a mean-field microkinetic model on RPBE//rev-vdW-DF2 (worse than guessing on published processes) gives the MoOF4/B2H6 thermal ALD process for Mo on Mo(110) (doses: 10 Pa for 2 s then 100 Pa for 10 s, with 5 s purges) (remark: this model missed its lab check; saturation is unsure, as dense layers rebuild the surface; no growth of Mo, with solid MoB favoured; that may be false, as this functional puts deposition too far uphill) a net growth per cycle (GPC) of Mo at 200 °C of 0.00 atoms/nm².